Calculations on Ta4Co7Cu in C2/m (-0.5% biaxial strain in the (100) plane) with DFT-PBEsol yield a maximum distance from Cu to its first-shell neighbors of 2.367 Å and a strain component in the direction normal to (100) of 0.368 %.
With DFT-PBEsol, we obtain for InAlSb2 in P-4m2 a mean atomic volume of 32 Å³ per atom.
With DFT-PBEsol, we obtain for Pb2Hg2SeSTe2 in Pmm2 a mass density of 6.902 g/cc, a mean NN distance of 2.731 Å, a cell parameter a of 4.851 Å, a b-axis lattice constant of 8.873 Å, a lattice parameter c of 6.607 Å and a ⟨d⟩ from the Pb site to its 4 NNs of 2.988 Å.
Calculations on WC-type NbN in P-6m2 (at 9 GPa) with DFT-PBEsol yield a volumetric strain of -2.492 %.